crystal & case & functional & remark & result \\
\hline
gaseous Ni(CO)(PH3)⁺ & doublet, cation of: carbonyl(phosphine)nickel & ωB97X-D3(BJ) & - & q$_{Hirshfeld}$(Ni) 0.33 e; net Hirshfeld charge on coordinated CO 0.24 e; net Hirshfeld charge of the phosphine fragment 0.44 e; Hirshfeld ρ$_{s}$(Ni) 0.98; Hirshfeld spin on the bound CO 0.01; Hirshfeld spin population summed over the atoms of the phosphine ligand 0.01 \\
gaseous Ni(NMe2)⁺ & triplet, cation of: (dimethylamido)nickel & ωB97X-D3(BJ) & - & q$_{Hirshfeld}$(Ni) 0.63 e; q$_{Hirshfeld}$(NMe2) 0.37 e; Hirshfeld ρ$_{s}$(Ni) 1.11; spin population (Hirshfeld) on N(CH3)2 0.89 \\
gaseous Ni(C2Me2)(CO)3⁻ & doublet, in loosely held pieces, anion of: (2-butyne)tricarbonylnickel & ωB97X-D3(BJ) & - & q$_{Hirshfeld}$(Ni) -0.19 e; Hirshfeld ρ$_{s}$(Ni) 0.09 \\
gaseous NiOI⁺ & singlet, rearranged, cation of: iodooxonickel & ωB97X-D3(BJ) & lacks the spin-orbit correction & q$_{Hirshfeld}$(Ni) 0.67 e; q$_{Hirshfeld}$(O) -0.20 e; q$_{Hirshfeld}$(I) 0.54 e \\